crystal	space group	theory	states at the Fermi level [per eV per atom]
triclinic Y8C3Te2	P-1	DFT (r2SCAN)	0.52